CsKSeF6 (P312, no. 149) | PET-MAD-S 1.6+D3(BJ) (machine-learned potential) | atomic volume: 22 Å^3/atom
Cs2PoBr2Cl4 (I4/mmm) | PBEsol | atomic volume: 34 Å^3/atom